First-principles data

When the θ-Al2O3(001) surface [C2/m] (10.9 Å thick) is calculated with DFT (PBEsol), the CBM depth below vacuum is 3.85 eV. When Al2O3 (phase not stated) is measured, the electron affinity is 1.92 eV.